Calculated properties

Calculations on Al on Ti's site next to interstitial H in tetragonal SrTiO3 (space group I4/mcm) (charge +1, spin 1/2, about C1 symmetry, nucleus: Sr with 1 H at 2.44 Å and 11 O at 2.54 to 2.87 Å, 2.85 Å from the atom with the most spin) with HSE06 (remark: some of the distortion may be the host's own; the sign means little, as η is near 1) yield an electric quadrupole coupling constant of strontium-87 of 13.0 MHz and a quadrupolar asymmetry parameter ηQ of 0.98.